Calculated properties

MgCr2As2 (P42/nmc) by r2SCAN+rVV10 (remark: the crystal is unstable) → energy liberated on incorporation of O<sub>2</sub> 12.99 eV per molecule
tetragonal cadmium diarsenide (I4<sub>1</sub>22) by HSE06 → energy liberated on incorporation of O<sub>2</sub> 4.09 eV per molecule, first-step gravimetric O<sub>2</sub> capacity 24.4 %
tetragonal NaCuIn<sub>2</sub>Te<sub>4</sub> (I-4) by r2SCAN+rVV10 (remark: the crystal is unstable) → energy liberated on incorporation of O<sub>2</sub> 5.61 eV per molecule
monoclinic CdTeS<sub>3</sub> (P2<sub>1</sub>/c) by r2SCAN (remark: the crystal is unstable) → energy liberated on incorporation of O<sub>2</sub> 3.94 eV per molecule
I-copper tungsten sulfide (I-42m) by r2SCAN (remark: the crystal is unstable) → energy liberated on incorporation of O<sub>2</sub> 4.39 eV per molecule
tetragonal ScVGe (I4/mmm), species: O2 by r2SCAN → energy liberated on incorporation of O<sub>2</sub> 11.48 eV per molecule, first-step gravimetric O<sub>2</sub> capacity 1.8 %
orthorhombic Cs<sub>2</sub>ZnSb<sub>2</sub>Te<sub>5</sub> (Pnma) by HSEsol → energy liberated on incorporation of O<sub>2</sub> 4.12 eV per molecule
sulvanite Cu<sub>3</sub>NbTe<sub>4</sub> (P-43m) by r2SCAN+rVV10 → energy liberated on incorporation of O<sub>2</sub> 6.44 eV per molecule, first-step gravimetric O<sub>2</sub> capacity 5.0 %
monoclinic indium sesquiselenide (Cm) by r2SCAN+rVV10 → energy liberated on incorporation of O<sub>2</sub> 4.13 eV per molecule, first-step gravimetric O<sub>2</sub> capacity 10.3 %
triclinic TcAs<sub>4</sub> (P-1) by HSE06 → energy liberated on incorporation of O<sub>2</sub> 3.92 eV per molecule, first-step gravimetric O<sub>2</sub> capacity 6.0 %
tetragonal HgAs<sub>2</sub> (P4<sub>1</sub>2<sub>1</sub>2) by HSE06 → energy liberated on incorporation of O<sub>2</sub> 4.03 eV per molecule, first-step gravimetric O<sub>2</sub> capacity 13.7 %
triclinic Mo<sub>5</sub>S<sub>16</sub> (P1) by r2SCAN+rVV10 (remark: the crystal is unstable) → energy liberated on incorporation of O<sub>2</sub> 3.75 eV per molecule
orthorhombic CdTiN<sub>2</sub> (Pna2<sub>1</sub>) by r2SCAN (remark: the crystal is unstable) → energy liberated on incorporation of O<sub>2</sub> 6.49 eV per molecule
tetragonal MgCd<sub>2</sub>As<sub>2</sub> (P4<sub>2</sub>/nmc) by r2SCAN+rVV10 (remark: the crystal is unstable) → energy liberated on incorporation of O<sub>2</sub> 10.01 eV per molecule
cubic SrRuO3 (Pm-3m) by r2SCAN (remark: the crystal is unstable) → energy liberated on incorporation of O<sub>2</sub> 2.98 eV per molecule
triclinic Tc<sub>2</sub>As<sub>3</sub> (P-1) by HSE06 → energy liberated on incorporation of O<sub>2</sub> 3.89 eV per molecule, first-step gravimetric O<sub>2</sub> capacity 32.3 %